amorphous InGaZnO4, O atom (neighbours Ga at 1.86 Å (which has 4 O), Zn at 2.03 Å (5 O), Zn at 2.05 Å (4 O), In at 2.21 Å (5 O); 2.35 Å from the defect) at interstitial H (charge -1; as H on metal; nearest metals Zn at 1.7 Å, In at 1.8 Å, Zn at 2.8 Å, In at 2.8 Å and Ga at 2.9 Å) | HSE06 on r2SCAN geometries (remark: such values missed their lab check; a learned potential made the glass; usually not the lowest form at this charge; the sign means little, as η is near 1) | nuclear quadrupole coupling constant C_Q of ¹⁷O: 1.26 MHz | asymmetry parameter of the nuclear quadrupole interaction: 0.98
amorphous In-Zn oxide (In:Zn = 1:1), O atom (bonded to 3 In and 1 Zn; 3.36 Å from the defect) at an O vacancy holding one H (charge +1; as H on metal; the missing O was bonded to 4 In; nearest metals In at 2.1 Å, In at 2.2 Å, In at 2.2 Å, In at 2.4 Å and Zn at 3.5 Å) | HSE06 on r2SCAN geometries (remark: such values missed their lab check; a learned potential made the glass) | nuclear quadrupole coupling constant C_Q of ¹⁷O: -4.08 MHz
amorphous ternary oxide containing indium and gallium in a mole ratio of 1 to 5, O atom (neighbours Ga at 1.88 Å (which has 4 O), Ga at 1.98 Å (5 O), Ga at 2.10 Å (5 O), Ga at 2.23 Å (6 O); H at 2.25 Å; 2.25 Å from the defect) at interstitial H (charge 0; as H on metal; nearest metals Ga at 2.1 Å, Ga at 2.2 Å, Ga at 2.9 Å, Ga at 2.9 Å and In at 3.1 Å) | r2SCAN (remark: a learned potential made the glass; the structure isn't a minimum in HSE06; this form is never the stable one in HSE06) | N_s↑ − N_s↓ in the atom's PAW sphere: 0.004 electrons | α minus β p-electron population in the atom's PAW sphere: 0.069 electrons
a-Al2O3 with a surface OH coverage of 7.2 per nm², reaction C2H5S* + H2 → EtSH + H* at a full inhibitor layer of ethanethiol (bound by EtSH + OH* → C2H5S* + H2O; 4.5 per nm²), 1.11 nm² supercell, gas pressure 10 Pa | transition-state theory on ωB97M-V//r2SCAN+rVV10 (remark: r2SCAN+rVV10 missed its lab check on layers' densities and losses; an approximate top, which may be no true saddle; one patch of a glass that a learned potential made; the slab has a lower form) | log10 of the net rate per site in s⁻¹ at 150 °C, ignoring competing reactions: -17.5 | log10 of the net rate per site in s⁻¹ at 250 °C, ignoring competing reactions: -13.7 | log10 of the net rate per site in s⁻¹ at 350 °C, ignoring competing reactions: -11.2 | log10 of the net rate per site in s⁻¹ at 450 °C, ignoring competing reactions: -9.3